We ran DFT-PBEsol on tetragonal Co9InSn2 (P4/mmm) and found that its volume is 12.5 Å³/atom. We ran r²SCAN+D3(BJ) on triclinic C30H20OS (P-1) (remark: doubtful) and found that its hole mass (harmonic mean over directions) is 3.075 m_e. We ran DFT-r2SCAN on tetragonal NbMnGa (I4mm) (remark: doubtful: it relaxed to a cell whose proportions differ from the given one's by over 8%) and found that its net moment is 0.50 μB/atom. We ran CAM-B3LYP on triclinic C10H14MgN4O8 (P-1) and found that its calculated smallest direct gap is 8.079 eV. When HgWO4 (I41/a) is calculated with HSE06+BSE, the refractive index at 589 nm with excitons is 2.358. When NiAg2CuSn4 (C2/m) is calculated with PBEsol+DMFT, the largest lasting moment of a d shell in the paramagnet is 0.026 μB, the largest instantaneous moment of a d shell is 0.945 μB and the mass enhancement of the quasiparticles is 1.046. We ran HLE16 on corundum-type In2O3 (R-3c) and found that its calculated smallest direct gap is 2.366 eV. When In2O3 (cubic, Ia-3) is measured, the band gap is 2.8 eV (direct). When Al6Se5S (P3m1) (-3% biaxial strain in the (0001) plane) is calculated with HSE06+D3, the calculated band gap is 2.30 eV. When orthorhombic Sc3In5 (Cmmm) is calculated with r²SCAN+SOC, the volume is 22.5 Å³/atom. We ran DFT-HSE06 on In3Au2P5 (P4/mmm) (on the lattice of In3Ga2P5) and found that its density of states within about 0.2 eV of the Fermi level is 0.346 states/eV per atom. When trigonal Ta5Nb (P-3m1) (under uniaxial strain of +0.75% in the [0001] direction) is calculated with SevenNet-l3i5 (machine-learned potential), the energy relative to the unstrained cell is 0.125 meV/atom and the uniaxial stress, positive in tension is 0.293 GPa. We ran DFT-PBEsol on orthorhombic Lu2RhCuGe4 (Amm2) (under uniaxial strain of -3% in the [010] direction) and found that its density of states within about 0.2 eV of the Fermi level is 0.301 states/eV per atom, its energy relative to the unstrained cell is 3.764 meV/atom and its uniaxial stress, positive in tension is -2.364 GPa.